Calculated properties

## the reactant complex of the gas-phase oxidative addition Ir(Me-amd)(CO) + SiH2Cl2 → IrH(Me-amd)(SiHCl2)(CO), singlet; Me-amd: N,N'-dimethylacetamidinate
r2SCAN-D4//ωB97X-D3(BJ) results
remark: not checked against measurements
enthalpy relative to the separated reactants at 298 K: -25.2 kJ/mol

## intermediate in the gas-phase ligand-exchange reaction WO(CH$_{3}$)$_{3}$F + Al(CH$_{3}$)$_{3}$ → WO(CH$_{3}$)$_{4}$ + Al(CH$_{3}$)$_{2}$F, singlet state, old and new bonds both present
ωB97M-V//ωB97X-D3(BJ) (ωB97X-V for some structures) results
remark: not checked against measurements
enthalpy relative to the separated reactants at 298 K: -86.5 kJ/mol

## intermediate of the gas-phase ligand exchange Rh(acac)(cod) + BCl3 → Rh(cod)Cl + BCl2OC(CH3)(CHC(CH3)(O)), singlet, with both the old and the new bonds; acac: acetylacetonate, cod: 1,5-cyclooctadiene
PBE0-D3(BJ)//ωB97X-D3(BJ) results
remark: not checked against measurements
enthalpy relative to the separated reactants at 298 K: -58.5 kJ/mol

## encounter complex in the gas-phase protolytic reaction of Zr(NH$_{2}$)$_{2}$Cl$_{2}$ with NH$_{3}$ yielding Zr(NH$_{2}$)$_{3}$Cl and HCl, singlet state
ωB97M-V//ωB97X-D3(BJ) results
remark: not checked against measurements
enthalpy relative to the separated reactants at 298 K: -79.4 kJ/mol